Task: estimate the HSE06+D3(BJ) result for Bi2CuAgO2S2 [P-4m2] (remark: doubtful: it includes the strain energy of another functional's geometry).
Answer: formation energy -0.8 eV/atom

Task: estimate the SevenNet-0 (machine-learned potential) result for Ac2SH4 [R-3m].
Answer: formation energy -1.1 eV/atom